Formula, System, Method, Remark, Isotropic ¹⁷⁷Hf hyperfine coupling a [MHz], Axial ¹⁷⁷Hf hyperfine coupling b (A∥ = a + 2b) [MHz]
monoclinic hafnia, "nearest-neighbor F_O–Lu_Hf pair, charge -1, spin 1/2, on the O site with 3 Hf at a mean 2.08 Å, about C1 symmetry, nucleus: Hf with 7 O at 2.04 to 2.24 Å, 3.53 Å from the atom with the most spin", DD-PBE0 on HSE06 geometries, "hardly checked against measurements for such a metal; the orbital term is left out, and may be large; the isotropic part lacks core polarization", 12.3, -0.35